formula; system; theory; remark; result
clean TiN(100) surface; "reaction Ru(tmm)(CO)3 → Ru(tmm)(CO)2* + CO* (Ru(tmm)(CO)3 = tricarbonyl(trimethylenemethane)ruthenium) at a full inhibitor layer of isopropanol (bound by iPrOH → C3H7O* + ½ H2; 5.0 per nm²), 1.78 nm² cell"; r²SCAN+rVV10; -; "transition-state Ru–C distance (reacting atoms) 3.08 Å; transition-state C–Ti distance (reacting atoms) 4.20 Å"
bare ruthenium(0001); "reaction Ru(tmm)(CO)3 → Ru(tmm)(CO)2* + CO* (Ru(tmm)(CO)3 = tricarbonyl(trimethylenemethane)ruthenium) at a full inhibitor layer of 1,3-diisopropylimidazol-2-ylidene (bound by IiPr → C9H15N2* + ½ H2; 1.9 per nm²), less one molecule per cell,, 1.57 nm² cell, gas at 10 Pa"; transition-state theory on optB88-vdW//r²SCAN+rVV10; "not checked against measurements; a higher saddle may lie on the way; with estimated vibrations"; log10 k_fwd (k_fwd in s⁻¹, adsorbed reactant) at 250 °C 12.5